Simulation summary

* hexagonal boron nitride, N(B)-N(B) pair, at the measured lattice, charge -1, spin 1/2, about C1 symmetry, nucleus: B with 3 N at 1.43 to 1.44 Å, 2.43 Å from the atom with the most spin: r2SCAN on HSE06 geometries (remark: a lower, rearranged state exists; in a test radical the isotropic part was over 25% off the all-electron value) isotropic ¹¹B hyperfine coupling a 14.3 MHz, axial ¹¹B hyperfine coupling b (A∥ = a + 2b) 1.92 MHz